Computed values

## Fe2 H10 Mg2 Mn1 (P1)
r²SCAN results
bulk elastic modulus: 72 GPa

## Mg22SnTe24 (Pmm2)
r²SCAN results
bulk elastic modulus: 34 GPa

## Ba3 Mo1 Sb2 Th3 (P6̄2m)
GGA-PBEsol results
bulk elastic modulus: 43 GPa

## As1 Ba4 Ca4 La1 S16 Sr8 (I4/m)
r2SCAN+rVV10 results
bulk elastic modulus: 54 GPa

## GaNb3O6 (P63/mcm)
r²SCAN results
bulk elastic modulus: 174 GPa

## Fe1 Ga1 (P4/mmm)
r²SCAN results
bulk elastic modulus: 142 GPa

## Cu1 Ir2 O6 (P321)
r²SCAN results
bulk elastic modulus: 250 GPa

## Ga4 Mg3 Pt17 (P422)
r²SCAN results
bulk elastic modulus: 213 GPa